DFT results

Compound, System, Functional, Remark, Result
(101) surface of α-cristobalite SiO2 with 4.9 Q³ silanols per nm², "reaction O-Ge(OEt)3* + NH3 → O-Ge(NH2)(OEt)2* + EtOH (co-reactant's ligand exchange; following O-H* + Ge(OEt)4 → O-Ge(OEt)3* + EtOH; the grafted Ge is bonded to one O of the surface), 1.63 nm² cell", r2SCAN+rVV10, this method missed its lab check on barriers; a higher saddle may lie on the way, energy barrier relative to the adsorbed reactants 0.72 eV; barrier height measured from the separated reactants -0.02 eV; transition-state energy relative to the adsorbed products 0.34 eV; maximum rise in energy from any state to a later one on the full reaction and desorption profile 1.27 eV
amorphous Si3N4 with NH2 and NH surface densities of 4.3 and 4.3 nm⁻², "etch step (*N)3SiF + HF(g) → (*N)2SiF2 + *NH (HF breaking the Si-N back bond, with a neighbouring group of the surface as the proton's relay), at the Si that starts bonded to F at 1.61, N at 1.74, N at 1.74 and N at 1.75 Å, whose 1.74 Å bond breaks, 1.16 nm² cell", r2SCAN+rVV10, "this method missed its lab check on barriers; a higher saddle may lie on the way; a proton is already shared or passed in the adsorbed state; its edge-sharing tetrahedra may be unusually reactive; one patch of a glass that a learned potential made; one site of one small amorphous model; the saddle covers only a later part of the step; the surface is metastable, as it has a lower form", activation barrier relative to the adsorbed reactants 1.92 eV
"Ge(100)-(2×1), with one SH and one H on each dimer, and every SH on the same side of the row", "reaction S-H* + AlMe3 → S-AlMe2* + CH4 (first ligand exchange), 1.28 nm² cell", r2SCAN+rVV10, this method missed its lab check on barriers, "activation barrier relative to the adsorbed state 0.54 eV; ETS − E(separated reactants) -0.29 eV; barrier for the back reaction of the adsorbed products 1.96 eV; maximum uphill energy along the full pathway through desorption, from any state to any later one 0.54 eV"
Si(111) with every top Si atom bearing a single Cl, "etch step (*Si)3SiCl + H2O(g) + H2O(g) → (*Si)3Si(OH) + HCl(g) + H2O(g) (H2O replacing Cl, with a second H2O as the proton's relay), 1.15 nm² cell", RPBE//r2SCAN+rVV10, r2SCAN+rVV10 missed its lab check on barriers, activation barrier relative to the adsorbed state 1.71 eV; ETS − E_separated reactants 1.62 eV; ETS − E_products(ads) 1.78 eV